Simulation summary

Task: estimate the rev-vdW-DF2 result for Co(iPr-amd)2 adsorbed on Co/Si-terminated CoSi(100) precovered with 14.1 Si per nm² (1.56 nm² cell, iPr-amd: N,N'-diisopropylacetamidinate).
Answer: shortest interfacial Co–Si bond, adsorbate Co to surface Si 2.22 angstrom, longest C-C bond length in the adsorbate 1.54 angstrom, maximum Co–N bond distance in the adsorbate 1.98 angstrom and maximum C–N bond distance in the adsorbate 1.46 angstrom